DFT results

TASK gives interstitial H near the Al$_2$O$_3$/In$_{0.5}$Ga$_{0.5}$As(110) interface (0.3 Å into the amorphous Al2O3 from interface 2, the lower (110) face of In0.5Ga0.5As against Al2O3, bonded to 1 As at charge +1, bonded to 1 As at charge -1) (remark: one site in one model; the same calculation in HSE06 missed its lab check) a +1/0 CTL relative to the In$_{0.5}$Ga$_{0.5}$As VBM of 0.39 eV.